Computed values

compound, symmetry, case, functional, remark, total spin moment ms of the cell [μ_B], maximum spin magnetic moment on a single atom [μ_B]
Cs2AuBi, Cmcm, "Te substituting for Bi, 1 in 8", DFT-LDA, doubtful, 0.001, 0.000